Computed values

r2SCAN+rVV10 gives Hf(NEtMe)4 adsorbed on bare α-MoO3(010) (adsorbed as the whole molecule, 0.77 per square nanometre) (remark: the gap nearly closes, so it's sensitive to the cell and method) a net Bader charge on the adsorbate of 1.00 e, a vacuum level shift on adsorption of -2.23 eV and a magnitude of the adsorbate's Hirshfeld spin moment of 0.96 μB.
r2SCAN+rVV10 predicts that NH2 adsorbed on bare MgO(100) (coverage 0.71 per nm², intact) has a net Bader charge on the adsorbate of -0.16 e, a vacuum level shift on adsorption of -0.22 eV and a magnitude of the adsorbate's Hirshfeld spin moment of 0.79 μB.
rev-vdW-DF2 gives CH<sub>2</sub>(ads) on the mixed Mo–Si termination of tetragonal MoSi<sub>2</sub>(110) a net Bader charge on the adsorbate of -1.35 e, a work function change on adsorption (one adsorbate per 1.25 nm²) of -0.16 eV and a highest harmonic wavenumber of the adsorbate of 2987 cm-1.
rev-vdW-DF2 predicts that atomic Cu adsorbed on Al-terminated θ-CuAl2(001) precovered with 9.6 Cl per nm² (1.46 nm² of surface per periodic cell) (remark: the surface itself rearranges; the layer rearranges into a lower form than its reference; an adsorbed atom has sunk below the surface; an adsorbed state may be short-lived; may include a further rebuilding of the surface) has a net Bader charge on the adsorbate of -1.37 e, a work function change on adsorption of 0.03 eV and a highest harmonic wavenumber of the adsorbate of 184 cm-1.
rev-vdW-DF2 gives cyclo[C(CH<sub>3</sub>)CH<sub>2</sub>CHCHCHCH](ads) on Mo(110) a net Bader charge on the adsorbate of -0.97 e, a work function change on adsorption (one adsorbate per 1.12 nm²) of -0.98 eV and a highest harmonic wavenumber of the adsorbate of 3065 cm-1.
r2SCAN+rVV10 gives HCHO/Ir(111), clean surface (adsorbed as the whole molecule, 0.98 per square nanometre) (remark: at best metastable, as a reacted form is lower in r2SCAN+rVV10) a net Bader charge on the adsorbate of -0.48 e and a work function change on adsorption of -0.28 eV.
rev-vdW-DF2 gives CH<sub>3</sub>N on the (10-11) surface of ruthenium a net Bader charge on the adsorbate of -0.55 e, a work function change on adsorption (one adsorbate per 0.93 nm²) of -0.49 eV and a highest harmonic wavenumber of the adsorbate of 2989 cm-1.
rev-vdW-DF2 gives adsorbed SiICH<sub>2</sub>CHCH<sub>2</sub> on Ni/Si-terminated NiSi(111) (remark: the surface itself rearranges) a net Bader charge on the adsorbate of -1.13 e, a work function change on adsorption (one adsorbate per 1.16 nm²) of -0.26 eV and a highest harmonic wavenumber of the adsorbate of 3000 cm-1.
r2SCAN+rVV10 predicts that AlCl3 adsorbed on F-terminated Si(100)-(2×1) with one F per dimer atom (molecular adsorbate, areal density 0.85 nm⁻²) (remark: at best metastable, as a reacted form is lower in r2SCAN+rVV10) has a net Bader charge on the adsorbate of 0.09 e and a vacuum level shift on adsorption of 0.17 eV.
r2SCAN+rVV10 predicts that CoCp2 adsorbed on hydroxylated monoclinic ZrO2(-111), with 4.5 bridging OH per nm² (adsorbed as the whole molecule, 0.75 per square nanometre) has a net Bader charge on the adsorbate of 0.05 e, a vacuum level shift on adsorption of -0.34 eV and a magnitude of the adsorbate's Hirshfeld spin moment of 0.96 μB.
r2SCAN+rVV10 predicts that CO<sub>2</sub> adsorbed on OH-terminated amorphous HfO<sub>2</sub> (6.7 OH nm⁻²) (adsorbed as the whole molecule, 0.84 per square nanometre) (remark: one small patch, and a learned potential made the glass; at best metastable, as a reacted form is lower in r2SCAN+rVV10) has a net Bader charge on the adsorbate of -0.03 e and a vacuum level shift on adsorption of 0.02 eV.
rev-vdW-DF2 gives CHCHCHCHCHCH adsorbed on Al-terminated γ-TiAl(110) a net Bader charge on the adsorbate of -4.04 e, a work function change on adsorption (one adsorbate per 1.37 nm²) of -0.39 eV and a highest harmonic wavenumber of the adsorbate of 3030 cm-1.
rev-vdW-DF2 predicts that SiBr on the (110) surface of tungsten has a net Bader charge on the adsorbate of -0.34 e, a work function change on adsorption (one adsorbate per 1.14 nm²) of 0.18 eV and a highest harmonic wavenumber of the adsorbate of 502 cm-1.
r2SCAN+rVV10 gives BCl<sub>3</sub> on unpassivated CoSi<sub>2</sub>(111), Si-Co-Si trilayer-terminated (adsorbed as the whole molecule, 0.91 per square nanometre) (remark: at best metastable, as a reacted form is lower in r2SCAN+rVV10) a net Bader charge on the adsorbate of -0.91 e and a work function change on adsorption of -0.45 eV.
r2SCAN+rVV10 predicts that Pt(MeCp)Me3 adsorbed on amorphous Al2O3 with 7.2 OH per nm² (adsorbed as the whole molecule, 0.90 per square nanometre) (remark: one small patch, and a learned potential made the glass; the surface is metastable, as it has a lower form) has a net Bader charge on the adsorbate of 0.01 e and a vacuum level shift on adsorption of 0.04 eV.
r2SCAN+rVV10 gives EtOH adsorbed on bare wurtzite ZnO(10-10) (coverage 0.75 per nm², intact) a net Bader charge on the adsorbate of 0.03 e and a vacuum level shift on adsorption of -0.53 eV.
rev-vdW-DF2 gives (CH<sub>3</sub>)<sub>3</sub>CNH on N-terminated ε-TaN(10-11) a net Bader charge on the adsorbate of -0.53 e, a work function change on adsorption (one adsorbate per 1.12 nm²) of -0.49 eV and a highest harmonic wavenumber of the adsorbate of 3312 cm-1.
r2SCAN+rVV10 predicts that CF<sub>4</sub> adsorbed on α-cristobalite SiO<sub>2</sub>(101) with 4.9 Si-CH<sub>3</sub> per nm² (adsorbed as the whole molecule, 0.61 per square nanometre) has a net Bader charge on the adsorbate of -0.02 e and a vacuum level shift on adsorption of 0.02 eV.
r2SCAN+rVV10 predicts that SiMeCl3 adsorbed on bare NiAl(110) (adsorbed as the whole molecule, 1.08 per square nanometre) (remark: at best metastable, as a reacted form is lower in r2SCAN+rVV10) has a net Bader charge on the adsorbate of -0.05 e and a work function change on adsorption of -0.09 eV.
rev-vdW-DF2 gives H adsorbed on the Co/Si-terminated CoSi(100) surface with 14.1 preadsorbed Si atoms per nm² (1.56 nm² of surface per periodic cell) a net Bader charge on the adsorbate of -0.62 e, a work function change on adsorption of -0.01 eV and a highest harmonic wavenumber of the adsorbate of 2034 cm-1.
r2SCAN+rVV10 gives SiH(NMe2)3 adsorbed on bare Co(0001) (adsorbed as the whole molecule, 1.19 per square nanometre) (remark: at best metastable, as a reacted form is lower in r2SCAN+rVV10) a net Bader charge on the adsorbate of 0.05 e, a work function change on adsorption of -1.58 eV and a magnitude of the adsorbate's Hirshfeld spin moment of 0.06 μB.
rev-vdW-DF2 predicts that CH<sub>3</sub>O on the (111) surface of copper has a net Bader charge on the adsorbate of -0.56 e, a work function change on adsorption (one adsorbate per 0.9 nm²) of -0.47 eV and a highest harmonic wavenumber of the adsorbate of 2989 cm-1.
rev-vdW-DF2 predicts that atomic chlorine adsorbed on rhodium (111) with CO preadsorbed at 7.9 per nm² (1.01 nm² of surface per periodic cell) has a net Bader charge on the adsorbate of -0.31 e, a work function change on adsorption of -0.39 eV and a highest harmonic wavenumber of the adsorbate of 235 cm-1.
rev-vdW-DF2 predicts that CH<sub>3</sub>CH<sub>2</sub>CH<sub>2</sub>CH on the (111) surface of platinum has a net Bader charge on the adsorbate of 0.05 e, a work function change on adsorption (one adsorbate per 1.29 nm²) of -0.62 eV and a highest harmonic wavenumber of the adsorbate of 3015 cm-1.